DFT results

optB88-vdW run on ordered PtSe1.2Te0.8 in P-3m1, No. 164, As_{Te} defect (site 2 of 2), 1 in 12 finished: near-Fermi-level density of states (DOS, window half-width ≈ 0.4 eV) = 0.343 states/eV per atom
SevenNet-l3i5 (machine-learned potential) run on Ag2CuAl2 in R3m, No. 160 finished: elastic modulus C44 = 25.05 GPa, Poisson's ratio (Voigt–Reuss–Hill average) = 0.370, longitudinal sound velocity v_l (polycrystalline) = 4.311 km s⁻¹, polycrystalline shear wave velocity = 1.959 km s⁻¹, θ_D from the mean sound velocity = 260.7 K
MACE-MPA-0 (machine-learned potential) run on MnCo3 in R-3m, No. 166 finished: E_f = 0.01 eV atom⁻¹
HSE06 run on W7Ag in Cmmm finished: near-Fermi-level density of states (DOS, window half-width ≈ 0.2 eV) = 0.379 states/eV per atom